Computed values

1. bare Mo(110), Pt atom (bonded to 4 C, and to 4 Mo of the surface) of intact adsorbed Pt(MeCp)Me3, coverage 0.89 per nm²: r2SCAN ΔSCF on r2SCAN+rVV10 geometries (remark: not checked against measurements; partly dissociated, with a bond stretched by over 18%; less sure for a transition metal in a compound) core-level Pt 4f7/2 binding-energy shift (relative to Pt bonded to 8 C in gaseous Pt(MeCp)Me3, after adding the adsorbate-free surface's work function) -1.46 eV, initial-state part of the Pt 4f7/2 shift (relative to Pt bonded to 8 C in gaseous Pt(MeCp)Me3, after adding the adsorbate-free surface's work function) 1.22 eV, final-state (screening) part of the Pt 4f7/2 shift (relative to Pt bonded to 8 C in gaseous Pt(MeCp)Me3, after adding the adsorbate-free surface's work function) -2.68 eV
2. bare (0001)-oriented ruthenium surface, Pt atom (bonded to 4 C, and to 3 Ru of the surface) of intact adsorbed Pt(MeCp)Me3, surface concentration Γ = 0.99 nm⁻²: RPBE ΔSCF on r2SCAN+rVV10 geometries (remark: not checked against measurements; partly dissociated, with a bond stretched by over 18%; at best metastable, as a reacted form is lower; less sure for a transition metal in a compound) core-level Pt 4f7/2 binding-energy shift (relative to Pt bonded to 8 C in gaseous Pt(MeCp)Me3, after adding the adsorbate-free surface's work function) -1.67 eV